Computed values

1. TlIn3S5 (C2/m, monoclinic): r²SCAN, without spin-orbit coupling, at 300 K electron effective mass for density of states calculations 1.16 m_0, hole DOS mass 3.47 m_0